## β-KrF2 (P42/mnm), at 1.5 GPa
HSE06+BSE results
binding energy Eb of the lowest-energy direct exciton: 4.001 eV
optical gap (lowest bright exciton): 4.283 eV

## TlSe-type InGaTe2 (I4/mcm), +2% biaxial strain in the (110) plane
HISS results
calculated min. direct gap: 0.430 eV
elastic strain energy: 4.390 meV atom⁻¹
average in-plane normal stress (+ tensile, − compressive): 1.106 GPa

## Ca2SrBr6 (P-62m)
PBEsol results
remark: doubtful
direction-averaged hole mass mh (harmonic mean): 0.805 mₑ

## MoZr2Se3Te3 (Cm)
PBEsol results
remark: not the ground state
net spin moment: 0.17 μB per atom

## ZnMgRbBO₃Br₂ (R3)
r2SCAN results
formation energy from the elements: -2.24 eV atom⁻¹

## zinc-blende magnesium sulphide
PET-MAD-S 1.6 (machine-learned potential) results
speed of sound (longitudinal, polycrystalline): 6.440 km s⁻¹
transverse sound velocity vt of the polycrystalline aggregate: 3.167 km s⁻¹
ΘD (elastic): 374.0 K

## Al₄ZrSc (F4̄3m)
PBEsol results
remark: without LO-TO splitting
highest Γ-point phonon frequency: 484 1/cm

## PbSnC₃Si₃ (Pm)
optB88-vdW results
volume: 16.5 Å^3/atom

## Ni₂TiSi (P6₃/mmc)
PET-OMat-S (machine-learned potential) results
formation energy from the elements: -0.70 eV atom⁻¹

## Cu₂Ba (P6/mmm)
PET-OMat-S (machine-learned potential) results
elastic stiffness coefficient c44: 21.29 GPa
ν (Hill average): 0.314
speed of sound (longitudinal, polycrystalline): 3.319 km s⁻¹
transverse sound velocity vt of the polycrystalline aggregate: 1.727 km s⁻¹
ΘD (elastic): 197.4 K

## NaO2Cl (C2/c)
PBEsol+D3(BJ) results
formation energy from the elements: -0.78 eV atom⁻¹
lab value: formation enthalpy -72.65 kcal/mol (298 K)

## Al₂Hg (Fm3̄m)
LDA (VWN) results
DOS near EF (about ±0.2 eV): 0.271 states/eV per atom
mean carrier speed at the Fermi energy: 10.58 10⁵ m/s

## GaSi5 (P-6m2)
SevenNet-l3i5 (machine-learned potential) results
volume: 15.3 Å^3/atom

## AlInO₃ (Cmc2₁)
HSE06+D3(BJ) results
calculated VBM–CBM gap: 4.21 eV

## HfTlS₂Cl (P2₁/m), +3% uniaxial strain along [010], other dimensions held
PBEsol results
elastic strain energy: 6.074 meV atom⁻¹
σ (uniaxial, tension positive): 2.486 GPa

## Zn₂Pb₂BeTe₅ (R3m)
r2SCAN results
formation energy from the elements: -0.38 eV atom⁻¹

## MgHg2Zn2Se5 (I-4m2)
HSE06 results
formation energy from the elements: -0.74 eV atom⁻¹

## Ag₂RhTi (I4/mmm)
HSE06 results
lowest optical phonon frequency at Γ (imaginary shown as negative): -77.81 1/cm

## V3C2Si (P63/mmc)
HSE06 results
calculated VBM–CBM gap: 0.00 eV

## ScGdO₂ (R3̄m), at 12 GPa
r²SCAN50 results
net spin moment: 1.75 μB per atom

## Zn₂FePd₃ (P4/mmm)
MS-B86bl results
DOS near EF (about ±0.2 eV): 0.447 states/eV per atom
spin polarisation near the Fermi level: -52.00 %
largest local spin magnetic moment μ_spin: 3.257 Bohr magnetons

## ordered Bi₂Te₂.₂₅S₀.₇₅ (Pm)
r²SCAN+D3(BJ) results
formation energy from the elements: -0.27 eV atom⁻¹

## ScSbSe (P4/nmm)
PBEsol results
formation energy from the elements: -1.13 eV atom⁻¹

## AgLaAs (P6₃/mmc)
r2SCAN results
volume: 23.9 Å^3/atom